Computed values

formula, symmetry, theory, result
GaMnRhRu, F4̄3m, r2SCAN meta-GGA, "electrons per atom (filled shells, Ga 4s) 1.2; band centre from the Fermi level (filled shells, Ga 4s) -7.30 eV; electrons per atom (filled shells, Ga 4p) 2.3; band centre from the Fermi level (filled shells, Ga 4p) -3.80 eV"
AlCo₂Pt₂Ti₂Zn, P4̄m2, r2SCAN meta-GGA, "electrons per atom (filled shells, Zn 3d) 10; band centre from the Fermi level (filled shells, Zn 3d) -7.44 eV; electrons per atom (filled shells, Al 3p) 2.7; band centre from the Fermi level (filled shells, Al 3p) -3.95 eV"
C12H32Se2Si4, P-1, r²SCAN+rVV10, "electrons per atom (filled shells, Si 3p) 2.2; electrons per atom (filled shells, C 2p) 3.6; band centre from the valence band top (filled shells, C 2p) -4.90 eV; electrons per atom (filled shells, H 1s) 0.6; band centre from the valence band top (filled shells, H 1s) -5.37 eV; electrons per atom (filled shells, Se 4p) 4.1"
AgCl₄HgRb, P2₁/m, r²SCAN+rVV10, "electrons per atom (filled shells, Rb 4p) 6.0; band centre from the valence band top (filled shells, Rb 4p) -9.76 eV; electrons per atom (filled shells, Ag 4d) 9.9; band centre from the valence band top (filled shells, Ag 4d) -1.96 eV; electrons per atom (filled shells, Hg 5d) 10; band centre from the valence band top (filled shells, Hg 5d) -6.35 eV"
Ca2SnSb4, P-4m2, r²SCAN+rVV10, "electrons per atom (filled shells, Sn 5s) 1.4; band centre from the Fermi level (filled shells, Sn 5s) -8.13 eV; electrons per atom (filled shells, Sn 5p) 2.5; electrons per atom (filled shells, Sb 5s) 1.7; band centre from the Fermi level (filled shells, Sb 5s) -9.16 eV; electrons per atom (filled shells, Sb 5p) 3.8"
SnV3O8, Cm, r²SCAN+U, "electrons per atom (filled shells, O 2p) 4.9; band centre from the valence band top (filled shells, O 2p) -4.31 eV"
N₂O₃Zr₃, Cmcm, r2SCAN meta-GGA, "electrons per atom (filled shells, Zr 4d) 1.9; band centre from the valence band top (filled shells, Zr 4d) -3.22 eV; electrons per atom (filled shells, O 2p) 4.9; band centre from the valence band top (filled shells, O 2p) -3.25 eV; electrons per atom (filled shells, N 2p) 4.2; band centre from the valence band top (filled shells, N 2p) -1.65 eV"
CaGeO₁₂S₃, R3c, r2SCAN meta-GGA, "electrons per atom (filled shells, O 2p) 4.9; band centre from the valence band top (filled shells, O 2p) -2.93 eV"
Cu2AuGe4, C2/m, r2SCAN meta-GGA, "electrons per atom (filled shells, Cu 3d) 9.7; band centre from the Fermi level (filled shells, Cu 3d) -3.97 eV; electrons per atom (filled shells, Au 5d) 9.5; band centre from the Fermi level (filled shells, Au 5d) -5.32 eV; electrons per atom (filled shells, Ge 4s) 1.6; band centre from the Fermi level (filled shells, Ge 4s) -8.38 eV"
Ba₄LuMn₃O₁₂, R3̄m, r²SCAN+U, "electrons per atom (filled shells, Mn 3d) 4.8; band centre from the Fermi level (filled shells, Mn 3d) -3.54 eV; electrons per atom (filled shells, O 2p) 5.1; band centre from the Fermi level (filled shells, O 2p) -2.01 eV"
BaNi₂Sb₂, P2₁/m, r2SCAN meta-GGA, "electrons per atom (filled shells, Sb 5p) 3.9; band centre from the Fermi level (filled shells, Sb 5p) -3.22 eV"
AlBiO₆Te, P312, r2SCAN meta-GGA, "electrons per atom (filled shells, Bi 6s) 1.9; band centre from the valence band top (filled shells, Bi 6s) -8.24 eV; electrons per atom (filled shells, Bi 6p) 1.2; band centre from the valence band top (filled shells, Bi 6p) -4.37 eV; electrons per atom (filled shells, Al 3p) 0.6; band centre from the valence band top (filled shells, Al 3p) -4.47 eV"
Mn11Ge8, Pnma, r2SCAN meta-GGA, "electrons per atom (filled shells, Mn 3d) 5.8; band centre from the Fermi level (filled shells, Mn 3d) -2.58 eV; electrons per atom (filled shells, Ge 4s) 1.5; band centre from the Fermi level (filled shells, Ge 4s) -9.47 eV; electrons per atom (filled shells, Ge 4p) 3.2; band centre from the Fermi level (filled shells, Ge 4p) -4.01 eV"
lithiated spinel LiMnO₂, -, r²SCAN+U, "electrons per atom (filled shells, Mn 3d) 5.0; band centre from the valence band top (filled shells, Mn 3d) -3.68 eV; electrons per atom (filled shells, O 2p) 5.2; band centre from the valence band top (filled shells, O 2p) -3.46 eV"
Ir₂Pt₆Rh, Fmmm, r2SCAN meta-GGA, "electrons per atom (filled shells, Rh 4d) 8.2; band centre from the Fermi level (filled shells, Rh 4d) -2.99 eV; electrons per atom (filled shells, Ir 5d) 7.8; band centre from the Fermi level (filled shells, Ir 5d) -3.48 eV; electrons per atom (filled shells, Pt 5d) 8.9; band centre from the Fermi level (filled shells, Pt 5d) -3.74 eV"
AsGeTe₂, Pmmm, r²SCAN+rVV10, "electrons per atom (filled shells, As 4p) 3.3; band centre from the Fermi level (filled shells, As 4p) -3.64 eV; electrons per atom (filled shells, Te 5s) 1.8; band centre from the Fermi level (filled shells, Te 5s) -11.83 eV; electrons per atom (filled shells, Te 5p) 4.0; band centre from the Fermi level (filled shells, Te 5p) -3.65 eV"